shorted metal-ferroelectric-metal structure of Pca2_1 HfO₂(001) with Ti-terminated TiN(111) as top and bottom electrodes, 8 cation planes thick, rock-salt TiN strained to fit the film, abrupt single-domain model, polarization counted from cubic fluorite, with 1/2 O added and 1/2 H added for each outermost cation at its top interface, polarized away from the top interface, at the interface that the polarization points away from by r2SCAN+rVV10 (remark: not checked against measurements) -> largest outward offset of the film's O from its terminal cation layer 1.72 Å